DFT results

bare Ru(0001), MoO2Cl2 adsorbed on a full inhibitor layer of butanethiol (bound by BuSH → C4H9S* + ½ H2; 5.7 per nm²), 1.57 nm² cell; transition-state theory on optB88-vdW//r2SCAN+rVV10 (remark: not checked against measurements; it binds more strongly between the inhibitors; rates may be too high at low temperature; with estimated vibrations); Arrhenius parameter Ea of molecular desorption at 400 °C 0.61 eV; log10(k_des/s⁻¹) for molecular desorption at 250 °C 10.5; log10(k_des/s⁻¹) for molecular desorption at 400 °C 11.9; log10(k_des/s⁻¹) for molecular desorption at 550 °C 12.7
a-Si3N4 with 4.3 NH2/nm² and 4.3 NH/nm², bis(diethylamino)silane adsorbed, in-plane cell area 2.33 nm²; transition-state theory on r2SCAN+rVV10 (remark: not checked against measurements; one patch of a glass that a learned potential made; the slab has a lower form); Arrhenius parameter Ea of molecular desorption at 250 °C 0.80 eV; log10 of the attempt frequency for molecular desorption in s⁻¹ at 250 °C 18.9; log10(k_des/s⁻¹) for molecular desorption at 150 °C 9.3; log10(k_des/s⁻¹) for molecular desorption at 250 °C 11.2; log10(k_des/s⁻¹) for molecular desorption at 350 °C 12.4
hydroxylated monoclinic ZrO2(-111), with 4.5 bridging OH per nm², H2 adsorbed on a full inhibitor layer of acetic acid (bound by AcOH + OH* → C2H3O2* + H2O; 4.5 per nm²), 1.33 nm² cell; transition-state theory on r2SCAN+rVV10 (remark: this method missed its lab check on layers' densities and losses); Arrhenius parameter Ea of molecular desorption at 250 °C 0.12 eV; log10 of the attempt frequency for molecular desorption in s⁻¹ at 250 °C 13.9; log10(k_des/s⁻¹) for molecular desorption at 150 °C 12.5; log10(k_des/s⁻¹) for molecular desorption at 250 °C 12.8; log10(k_des/s⁻¹) for molecular desorption at 350 °C 12.9; log10(k_des/s⁻¹) for molecular desorption at 450 °C 13.1
TiN (100), bare, hexanethiol adsorbed, in-plane cell area 1.16 nm²; transition-state theory on rev-vdW-DF2//r2SCAN+rVV10 (remark: not checked against measurements; crowded by its periodic images); Arrhenius parameter Ea of molecular desorption at 250 °C 1.04 eV; log10(k_des/s⁻¹) for molecular desorption at 150 °C 6.1; log10(k_des/s⁻¹) for molecular desorption at 250 °C 8.5; log10(k_des/s⁻¹) for molecular desorption at 350 °C 10.1; log10(k_des/s⁻¹) for molecular desorption at 450 °C 11.2
bare W(110), MoCl5 adsorbed on a full inhibitor layer of bis(dimethylamino)dimethylsilane (bound by SiMe2(NMe2)2 → SiC4H12N* + C2H6N*; 1.3 per nm²), less one molecule per cell,, 1.48 nm² cell; transition-state theory on optB88-vdW//r2SCAN+rVV10 (remark: not checked against measurements; with estimated vibrations); Arrhenius parameter Ea of molecular desorption at 400 °C 5.90 eV; log10(k_des/s⁻¹) for molecular desorption at 250 °C -38.2; log10(k_des/s⁻¹) for molecular desorption at 400 °C -25.5; log10(k_des/s⁻¹) for molecular desorption at 550 °C -17.5
bare (111) face of copper, (cyclopentadienyl)tris(dimethylamido)hafnium adsorbed on a full inhibitor layer of hexafluoroacetylacetone (enol) (bound by Hhfac → C5HO2F6* + ½ H2; 2.7 per nm²), less one molecule per cell,, in-plane cell area 1.48 nm²; transition-state theory on optB88-vdW//r2SCAN+rVV10 (remark: not checked against measurements; the inhibitors move aside, over an unknown barrier; with estimated vibrations); Arrhenius parameter Ea of molecular desorption at 250 °C 1.31 eV; log10(k_des/s⁻¹) for molecular desorption at 150 °C 3.5; log10(k_des/s⁻¹) for molecular desorption at 250 °C 6.5; log10(k_des/s⁻¹) for molecular desorption at 350 °C 8.5
OH-terminated amorphous SiO2 (4.1 OH nm⁻²), GeH4 adsorbed, in-plane cell area 1.45 nm²; transition-state theory on optB88-vdW//r2SCAN+rVV10 (remark: not checked against measurements; one patch of a glass that a learned potential made; the reference surface relaxed to a lower form; the slab has a lower form); Arrhenius parameter Ea of molecular desorption at 250 °C 0.31 eV; log10(k_des/s⁻¹) for molecular desorption at 150 °C 10.5; log10(k_des/s⁻¹) for molecular desorption at 250 °C 11.2; log10(k_des/s⁻¹) for molecular desorption at 350 °C 11.7; log10(k_des/s⁻¹) for molecular desorption at 450 °C 12.0
a-WO3 with 4.1 OH/nm² (W native oxide model), tetrakis(ethylmethylamido)hafnium adsorbed, in-plane cell area 1.46 nm²; transition-state theory on optB88-vdW//r2SCAN+rVV10 (remark: not checked against measurements; one patch of a glass that a learned potential made); Arrhenius parameter Ea of molecular desorption at 250 °C 1.89 eV; log10(k_des/s⁻¹) for molecular desorption at 150 °C -0.6; log10(k_des/s⁻¹) for molecular desorption at 250 °C 3.8; log10(k_des/s⁻¹) for molecular desorption at 350 °C 6.7; log10(k_des/s⁻¹) for molecular desorption at 450 °C 8.7
wurtzite CoO(0001) with 5.7 bridging OH per nm² (a model of native cobalt oxide), acetic acid adsorbed, in-plane cell area 1.40 nm²; transition-state theory on rev-vdW-DF2//r2SCAN+rVV10 (remark: not checked against measurements; this method nearly closes the oxide's gap); Arrhenius parameter Ea of molecular desorption at 250 °C 0.60 eV; log10(k_des/s⁻¹) for molecular desorption at 150 °C 10.1; log10(k_des/s⁻¹) for molecular desorption at 250 °C 11.5; log10(k_des/s⁻¹) for molecular desorption at 350 °C 12.5; log10(k_des/s⁻¹) for molecular desorption at 450 °C 13.1
bare (0001) face of cobalt, (cyclopentadienyl)tris(dimethylamido)hafnium adsorbed, in-plane cell area 0.84 nm²; transition-state theory on rev-vdW-DF2//r2SCAN+rVV10 (remark: this method missed its lab check on desorption; crowded by its periodic images); Arrhenius parameter Ea of molecular desorption at 250 °C 1.46 eV; log10(k_des/s⁻¹) for molecular desorption at 150 °C 5.2; log10(k_des/s⁻¹) for molecular desorption at 250 °C 8.5; log10(k_des/s⁻¹) for molecular desorption at 350 °C 10.8; log10(k_des/s⁻¹) for molecular desorption at 450 °C 12.3
OH-terminated amorphous HfO2 (6.7 OH nm⁻²), MoCl5 adsorbed on a full inhibitor layer of 3-hexyne (bound by hexyne + H* → C6H11*; 2.5 per nm²), less one molecule per cell,, in-plane cell area 1.19 nm²; transition-state theory on rev-vdW-DF2//r2SCAN+rVV10 (remark: not checked against measurements; one patch of a glass that a learned potential made; with estimated vibrations); Arrhenius parameter Ea of molecular desorption at 400 °C 1.06 eV; log10(k_des/s⁻¹) for molecular desorption at 250 °C 8.6; log10(k_des/s⁻¹) for molecular desorption at 400 °C 10.8; log10(k_des/s⁻¹) for molecular desorption at 550 °C 12.3
OH-terminated amorphous Al2O3 (7.2 OH nm⁻²), tricarbonyl(cycloheptatriene)molybdenum adsorbed on a full inhibitor layer of aniline (bound by aniline + OH* → C6H6N* + H2O; 4.5 per nm²), less one molecule per cell,, in-plane cell area 1.11 nm²; transition-state theory on ωB97M-V//r2SCAN+rVV10 (remark: not checked against measurements; one patch of a glass that a learned potential made; the slab has a lower form; with estimated vibrations); Arrhenius parameter Ea of molecular desorption at 250 °C 0.68 eV; log10(k_des/s⁻¹) for molecular desorption at 150 °C 9.9; log10(k_des/s⁻¹) for molecular desorption at 250 °C 11.4; log10(k_des/s⁻¹) for molecular desorption at 350 °C 12.5
unpassivated, adsorbate-free p(2x2) Si0.5Ge0.5(100) with buckled surface dimers, BCl3 adsorbed, in-plane cell area 1.22 nm²; transition-state theory on HSE06-D3(BJ)//r2SCAN+rVV10 (remark: not checked against measurements; one random arrangement of the alloy); Arrhenius parameter Ea of molecular desorption at 250 °C 0.46 eV; log10(k_des/s⁻¹) for molecular desorption at 150 °C 9.9; log10(k_des/s⁻¹) for molecular desorption at 250 °C 10.9; log10(k_des/s⁻¹) for molecular desorption at 350 °C 11.6; log10(k_des/s⁻¹) for molecular desorption at 450 °C 12.1
amorphous TiO2 with 4.1 OH per nm², MoCl5 adsorbed on a full inhibitor layer of aniline (bound by aniline + OH* → C6H6N* + H2O; 2.7 per nm²), 1.46 nm² cell; transition-state theory on HSE06-D3(BJ)//r2SCAN+rVV10 (remark: not checked against measurements; its electronic state is in doubt; one patch of a glass that a learned potential made; with estimated vibrations); Arrhenius parameter Ea of molecular desorption at 400 °C 1.61 eV; log10(k_des/s⁻¹) for molecular desorption at 250 °C 3.1; log10(k_des/s⁻¹) for molecular desorption at 400 °C 6.5; log10(k_des/s⁻¹) for molecular desorption at 550 °C 8.7
bare (110) face of molybdenum, bis(tert-butylimido)bis(dimethylamido)molybdenum adsorbed on a full inhibitor layer of aniline (bound by aniline → C6H6N* + ½ H2; 2.6 per nm²), less one molecule per cell,, in-plane cell area 1.54 nm²; transition-state theory on r2SCAN+rVV10 (remark: not checked against measurements; with estimated vibrations); Arrhenius parameter Ea of molecular desorption at 250 °C 1.03 eV; log10 of the attempt frequency for molecular desorption in s⁻¹ at 250 °C 19.7; log10(k_des/s⁻¹) for molecular desorption at 150 °C 7.4; log10(k_des/s⁻¹) for molecular desorption at 250 °C 9.8; log10(k_des/s⁻¹) for molecular desorption at 350 °C 11.3
AlN(0001) fully covered by NH2 and NH3 in a 3:1 ratio, one per top Al site, dimethylbis(methylcyclopentadienyl)hafnium adsorbed, in-plane cell area 1.00 nm²; transition-state theory on rev-vdW-DF2//r2SCAN+rVV10 (remark: not checked against measurements; the polar slab has an unscreened field); Arrhenius parameter Ea of molecular desorption at 250 °C 0.55 eV; log10(k_des/s⁻¹) for molecular desorption at 150 °C 10.9; log10(k_des/s⁻¹) for molecular desorption at 250 °C 12.2; log10(k_des/s⁻¹) for molecular desorption at 350 °C 13.0